GeMg<sub>2</sub>SnSr [I4mm, tetragonal] by vdW-DF2 => computed band gap 0.00 eV
ordered In<sub>0.5</sub>Ga<sub>0.5</sub>S<sub>0.5</sub>Te<sub>0.5</sub> [Ima2, orthorhombic], at 1.5 GPa by DFT-r2SCAN => computed band gap 0.50 eV
ordered Sb<sub>2</sub>S<sub>0.5</sub>Se<sub>1.5</sub>Te [R3m, rhombohedral], -3% biaxial strain in the (0001) plane, other dimensions held by HSE06+D3 => computed band gap 0.46 eV
Al<sub>2</sub>La<sub>4</sub>O [I4/mmm, tetragonal] by DFT-PBEsol => bulk modulus 56 GPa
S<sub>4</sub>VW [R3m, rhombohedral] by r2SCAN+D3(BJ) => net moment 0.16 μB per atom
Al<sub>2</sub>BaGa<sub>2</sub>O<sub>7</sub> [P6<sub>3</sub>/m, hexagonal], at 3 GPa by r2SCAN+rVV10+SOC => hole mass (harmonic mean over directions) 2.202 m_e
CuHg<sub>3</sub>Mg<sub>2</sub>O<sub>6</sub> [C2/m, monoclinic] by DFT-PBEsol => energy of formation -1.16 eV per atom
NiOZr<sub>3</sub> [Cmcm, orthorhombic], +0.75% biaxial strain in the (010) plane by MACE-MPA-0 (machine-learned potential) => energy relative to the unstrained cell 1.121 meV/atom, mean in-plane stress, positive in tension 1.446 GPa
Ga<sub>2</sub>Hf<sub>2</sub>O<sub>7</sub> [C2/m, monoclinic] by MACE-MPA-0 (machine-learned potential) => lowest optical phonon at the zone centre (negative if imaginary) -77.24 cm⁻¹
In3AlP2Sb2 [Amm2] by HSEsol => computed band gap 0.58 eV
ZnPdAg3 [Cm] by DFT-HSE06 => density of states within about 0.4 eV of the Fermi level 0.252 states/eV per atom
La4PdAg3 [Pmm2], -1.5% biaxial strain in the (001) plane by HISS+SOC => computed band gap 0.00 eV